{"compound": "La3AuN", "space_group": "#127", "method": "r²SCAN+rVV10", "avg. Bader charge (La) [e]": 1.32, "avg. Bader charge (Au) [e]": -2.13, "avg. Bader charge (N) [e]": -1.84}
{"compound": "Ir4Ge5", "space_group": "#116", "method": "r2SCAN meta-GGA", "in-plane (ab) hole effective mass [m0]": 0.70, "mh* along c [m0]": 0.15}
{"compound": "Ag7Zn", "space_group": "Fm-3m", "method": "r2SCAN meta-GGA", "g(EF) [per eV per atom]": 0.29}
{"compound": "RaPb2Se3", "space_group": "#71", "method": "r²SCAN+rVV10 shifted to the HSE06 gap", "long-wavelength limit of the optical refractive index n∞": 3.13, "optical permittivity ε_opt": 9.81, "refractive index at 589 nm": 4.07, "optical anisotropy Δn in the long-wavelength limit": 0.185, "optical anisotropy Δn (589 nm)": 1.052, "photon energy at which the direct absorption coefficient reaches 1 μm⁻¹ [eV]": 2.08}
{"compound": "CaSn2O3", "space_group": "Pnma", "method": "r²SCAN+rVV10", "Ca-site Vzz [×10²¹ V/m²]": 2.80, "(Vxx − Vyy)/Vzz at the Ca site": 0.22, "magnitude of CQ(Ca) [MHz]": 2.76, "highest Ca NQR frequency [MHz]": 0.588, "Sn-site Vzz [×10²¹ V/m²]": -27.0, "(Vxx − Vyy)/Vzz at the Sn site": 0.31}
{"compound": "ZrVSn", "space_group": "#129", "method": "r2SCAN meta-GGA", "closest V–Sn contact distance [Å]": 2.78, "closest Zr–Sn contact distance [Å]": 2.92}
{"compound": "C9H18Cl2N6OS", "space_group": "#2", "method": "r²SCAN+rVV10", "ΔE_hull [meV atom⁻¹]": 176, "cohesive energy of the solid [eV atom⁻¹]": 4.28, "mass per unit volume [g/cm³]": 1.50}
{"compound": "UN", "space_group": "R-3m", "method": "r2SCAN meta-GGA", "average Bader volume of U [Å^3]": 17.9, "average Bader volume of N [Å^3]": 11.6}